DFT results

- Cu (space group No. 225), free-standing (111) slab, 1.24 nm thick,, 6 atomic layers thick, top surface covered by an ordered nitrogen overlayer at 9 atoms nm⁻²: RPBE on rescaled r²SCAN geometries (remark: not checked against measurements) surface binding energy per adsorbed N atom with respect to ½ N2 (negative if favourable, not ZPE-corrected) 2.22 eV
- RuAl (space group Pm-3m), free-standing 0.63 nm thick (110) film, 3 atomic layers, with 7.9 N atoms/nm² adsorbed in an ordered layer on the top face: PBEsol on rescaled r²SCAN geometries (remark: not checked against measurements) surface binding energy per adsorbed N atom with respect to ½ N2 (negative if favourable, not ZPE-corrected) -0.29 eV
- NiSi (space group No. 62), free-standing (010) slab, 1.17 nm thick,, 7 atomic layers thick, top surface covered by an ordered nitrogen overlayer at 3.5 atoms nm⁻²: r2SCAN meta-GGA (remark: not checked against measurements) surface binding energy per adsorbed N atom with respect to ½ N2 (negative if favourable, not ZPE-corrected) -1.14 eV
- Al (space group No. 225), free-standing (111) slab, 0.69 nm thick,, 3 atomic layers thick, top surface covered by an ordered nitrogen overlayer at 7.3 atoms nm⁻²: PBEsol on rescaled r²SCAN geometries (remark: not checked against measurements) surface binding energy per adsorbed N atom with respect to ½ N2 (negative if favourable, not ZPE-corrected) -1.19 eV
- Rh (space group Fm-3m), free-standing 0.66 nm thick (111) film, 3 atomic layers, with 8 N atoms/nm² adsorbed in an ordered layer on the top face: r2SCAN meta-GGA (remark: not checked against measurements; magnetic here, unlike the bulk, perhaps spuriously; the adsorbed layer is unstable against desorbing as molecules) surface binding energy per adsorbed N atom with respect to ½ N2 (negative if favourable, not ZPE-corrected) 0.07 eV
- Ru (space group P63/mmc), free-standing 2.99 nm thick (0001) film, 14 atomic layers, with 7.9 N atoms/nm² adsorbed in an ordered layer on the top face: PBEsol on rescaled r²SCAN geometries (remark: not checked against measurements) surface binding energy per adsorbed N atom with respect to ½ N2 (negative if favourable, not ZPE-corrected) -0.85 eV
- TiSi2 (space group No. 70), free-standing (001) slab, 1.7 nm thick,, 8-atomic-layer slab with an ordered overlayer of 5.1 N atoms per nm² adsorbed on its upper surface, axes chosen so that a < b < c: RPBE on rescaled r²SCAN geometries (remark: not checked against measurements) surface binding energy per adsorbed N atom with respect to ½ N2 (negative if favourable, not ZPE-corrected) -1.03 eV
- NiAl (space group No. 221), free-standing (110) slab, 0.61 nm thick,, 3 atomic layers thick, top surface covered by an ordered nitrogen overlayer at 8.6 atoms nm⁻²: r2SCAN meta-GGA (remark: not checked against measurements; the adsorbed layer is unstable against desorbing as molecules) surface binding energy per adsorbed N atom with respect to ½ N2 (negative if favourable, not ZPE-corrected) 0.32 eV
- Al3Sc (space group No. 221), free-standing (111) slab, 1.18 nm thick,, 5 atomic layers thick, top surface covered by an ordered nitrogen overlayer at 3.5 atoms nm⁻²: r2SCAN meta-GGA (remark: not checked against measurements) surface binding energy per adsorbed N atom with respect to ½ N2 (negative if favourable, not ZPE-corrected) -1.39 eV
- MoP (space group No. 187), free-standing (0001) slab, 0.8 nm thick,, 5 atomic layers, Mo-terminated on both sides, ordered N adlayer of 5.5 atoms/nm² on the top surface: r2SCAN meta-GGA (remark: not checked against measurements; for the clean film: magnetic here, unlike the bulk, perhaps spuriously) surface binding energy per adsorbed N atom with respect to ½ N2 (negative if favourable, not ZPE-corrected) -2.24 eV
- CoSi2 (space group Fm-3m), free-standing 3.07 nm thick (111) film, 30 atomic layers, both faces Si-terminated and cut 0.77 Å above the next Co layer, with 8.2 N atoms/nm² adsorbed in an ordered layer on the top face: PBEsol on rescaled r²SCAN geometries (remark: not checked against measurements) surface binding energy per adsorbed N atom with respect to ½ N2 (negative if favourable, not ZPE-corrected) 1.02 eV
- MoSi2 (space group No. 139), free-standing (110) slab, 1.13 nm thick,, 5 atomic layers thick, top surface covered by an ordered nitrogen overlayer at 5.6 atoms nm⁻²: PBEsol on rescaled r²SCAN geometries (remark: not checked against measurements) surface binding energy per adsorbed N atom with respect to ½ N2 (negative if favourable, not ZPE-corrected) -0.64 eV
- CuAl2 (space group No. 140), free-standing (110) slab, 0.57 nm thick,, 5 atomic layers, Al termination on both faces, as-cut d_12 = 1.35 Å to the subsurface Al layer, ordered N overlayer on the top face, coverage 4.9 atoms nm⁻²: RPBE on rescaled r²SCAN geometries (remark: not checked against measurements) surface binding energy per adsorbed N atom with respect to ½ N2 (negative if favourable, not ZPE-corrected) -0.53 eV
- IrAl (space group No. 221), free-standing (110) slab, 1.06 nm thick,, 5 atomic layers thick, top surface covered by an ordered nitrogen overlayer at 7.9 atoms nm⁻²: r2SCAN meta-GGA (remark: not checked against measurements; the adsorbed layer is unstable against desorbing as molecules) surface binding energy per adsorbed N atom with respect to ½ N2 (negative if favourable, not ZPE-corrected) 0.58 eV